RuAl [Pm3̄m], randomly distributed substitutional P on Al sites, Al-site fraction 12%, overall site fraction 6.1/100, no phonons, direction-averaged | LDA + Kubo-Greenwood on PBEsol geometries | residual resistivity ρ0 9.6 μΩ·cm | residual resistivity per unit defect concentration 1.6 μΩ cm per % of sites
NiAl [Pm3̄m], randomly distributed substitutional Pt on Ni sites, Ni-site fraction 12%, overall site fraction 6.1/100, no phonons, direction-averaged | LDA + Kubo-Greenwood on PBEsol geometries (remark: spin-orbit coupling, which is left out, would probably raise it) | residual resistivity ρ0 5.2 μΩ·cm | residual resistivity per unit defect concentration 0.85 μΩ cm per % of sites
Rh [Fm3̄m], randomly distributed substitutional Ga on Rh sites, 2.9 defects per 100 lattice sites, static lattice, directionally averaged | r2SCAN + Kubo-Greenwood on PBEsol geometries | residual resistivity ρ0 9.4 μΩ·cm | residual resistivity per unit defect concentration 3.3 μΩ cm per % of sites
Co₂Si [Pnma], randomly located oxygen interstitial defects (O_i), concentration of 12.0 per 100 lattice sites, magnetic moments initialized parallel, no lattice vibrations, isotropic average, spin-up and spin-down channels conducting in parallel | LDA + Kubo-Greenwood on PBEsol geometries (remark: not checked against measurements; may be somewhat high, as the method gives the perfect crystal a resistivity too; spin mixing could raise it; the host has few or slow carriers, so it may be off severalfold; any ferromagnetism of this host is weak, and may not be real) | residual resistivity ρ0 175 μΩ·cm | residual resistivity per unit defect concentration 15 μΩ cm per % of sites
Al [Fm-3m], randomly placed Pt atoms on Al sites, 12.0 per 100 lattice sites, atoms at rest, averaged over directions | LDA + Kubo-Greenwood on PBEsol geometries | residual resistivity ρ0 33.7 μΩ·cm | residual resistivity per unit defect concentration 2.8 μΩ cm per % of sites
Al₂La as a non-crystalline solid, melt-quench model, fixed atomic positions | LDA + Kubo-Greenwood on PBEsol geometries (remark: the same calculation in r2SCAN missed its lab check on glasses; a learned potential made the glass) | residual resistivity 160 μΩ·cm
Ru₅₄W₃₆C₁₀ as a non-crystalline solid, melt-quench model, fixed atomic positions | PBEsol + Kubo-Greenwood (remark: the same calculation in r2SCAN missed its lab check on glasses; a learned potential made the glass) | residual resistivity 123 μΩ·cm
TiSi₂ [Fddd], randomly distributed substitutional Nb on Ti sites, Ti-site fraction 19%, overall site fraction 6.2/100, no phonons, direction-averaged | PBEsol + Kubo-Greenwood (remark: the extrapolation to zero broadening is over 20% unsure) | residual resistivity ρ0 10.8 μΩ·cm | residual resistivity per unit defect concentration 1.7 μΩ cm per % of sites
amorphous Ni30Al45N25, melt-quenched, atoms at rest | r2SCAN + Kubo-Greenwood on PBEsol geometries (remark: this method missed its lab check on glasses; the true value may be far higher, owing to localization; its elements have begun to separate, so it may depend on the cell's size; not fully relaxed; a learned potential made the glass) | residual resistivity 357 μΩ·cm
Sc₂Al [P6₃/mmc], antisite mixing between the sublattices, chemical long-range order 0.01 on a scale from 0 for random to 1 for ordered, stationary atoms, mean over directions | LDA + Kubo-Greenwood on PBEsol geometries (remark: not checked against measurements; the lattice partly rebuilt itself on relaxing; a cell changed shape, which a film might not allow) | residual resistivity ρ0 191 μΩ·cm
TiSi [Pnma], antisite mixing between the sublattices, order parameter η = 0.75 (η = 1 ordered, η = 0 random), parallel initial spins, ions fixed, isotropic average, Mott two-current model (channel conductivities added) | r2SCAN + Kubo-Greenwood on PBEsol geometries (remark: not checked against measurements; spin mixing could raise it; may be somewhat high, as the method gives the perfect crystal a resistivity too; the host has few or slow carriers, so it may be off severalfold; the lattice partly rebuilt itself on relaxing; a cell changed shape, which a film might not allow; this functional tends to overestimate metals' moments; relaxed without spin) | residual resistivity ρ0 192 μΩ·cm
CoAl [Pm-3m], antisite disorder, long-range order parameter 0.75, where 1 is ordered and 0 random, begun with parallel moments, atoms at rest, averaged over directions, two spin channels in parallel | LDA + Kubo-Greenwood on PBEsol geometries (remark: not checked against measurements; spin mixing could raise it; functionals differ widely on it; from only two cells) | residual resistivity ρ0 140 μΩ·cm
Ru [P6₃/mmc], randomly distributed substitutional Ir on Ru sites, 25.0 defects per 100 lattice sites, static lattice, directionally averaged | LDA + Kubo-Greenwood on PBEsol geometries (remark: the extrapolation to zero broadening is over 20% unsure; spin-orbit coupling, which is left out, would probably raise it) | residual resistivity ρ0 3.7 μΩ·cm | residual resistivity per unit defect concentration 0.15 μΩ cm per % of sites
CuAl2 [I4/mcm], randomly placed Ni atoms on Cu sites, 24.8 per 100 lattice sites, or 74% of the Cu sites, atoms at rest, averaged over directions | PBEsol + Kubo-Greenwood (remark: the extrapolation to zero broadening is over 20% unsure; may be somewhat high, as the method gives the perfect crystal a resistivity too) | residual resistivity ρ0 4.6 μΩ·cm | residual resistivity per unit defect concentration 0.19 μΩ cm per % of sites
W [Im3̄m], randomly distributed substitutional Ga on W sites, 3.0 defects per 100 lattice sites, static lattice, directionally averaged | LDA + Kubo-Greenwood on PBEsol geometries (remark: spin-orbit coupling, which is left out, would probably raise it) | residual resistivity ρ0 23.6 μΩ·cm | residual resistivity per unit defect concentration 7.9 μΩ cm per % of sites